crystal  symmetry  theory  remark  electron effective mass [m0]
RbKSe5  Cm  r2SCAN  -  0.57
Mg4Te3S  Cm  SCAN+rVV10  -  0.28
In5Al2As7  R3m  r2SCAN  -  0.04
Al2SiTe  I-42d  AM05  doubtful  0.34
La4Te3SeCl4  Fmm2  r²SCAN+D3(BJ)  -  1.42
Li6SbO5I  F-43m  vdW-DF2  -  0.47
CsRbCd2P2  P-3m1  TM  -  0.06
LiCa2PO  P4/mmm  r²SCAN+D3(BJ)  -  0.24